transition-state theory on optB88-vdW//r²SCAN+rVV10 (no better than guessing on published processes) gives the initial uptake of methoxo(methyl)bis(methylcyclopentadienyl)hafnium after the inhibitor acetylacetone (enol) (100 Pa; a full layer wherever it stays) on bare W(110) versus amorphous Si$_3$N$_4$ with surface densities of 4.3 nm⁻² NH$_2$ and 4.3 nm⁻² NH (p$_{precursor}$ = 10 Pa) (remark: r2SCAN+rVV10 missed its lab check on sticking probabilities; first steps on ideal surfaces, not a film's selectivity; one patch of a glass that a learned potential made; the limits are for a further step that takes 1 s or no time; the slab has a lower form; this approach missed its lab check on selectivity; uptake on W(110) may be too high) a log10 uptake-rate ratio, W(110) over Si$_3$N$_4$, at 150 °C (lower bound) of 50.4, a log10 uptake-rate ratio, W(110) over Si$_3$N$_4$, at 250 °C (lower bound) of 40.9, a log10 uptake-rate ratio, W(110) over Si$_3$N$_4$, at 350 °C (lower bound) of 34.5, an upper bound for the uptake rate on W(110) relative to that on Si$_3$N$_4$, as log10, at 150 °C of 71.4, an upper bound for the uptake rate on W(110) relative to that on Si$_3$N$_4$, as log10, at 250 °C of 57.8 and an upper bound for the uptake rate on W(110) relative to that on Si$_3$N$_4$, as log10, at 350 °C of 48.6.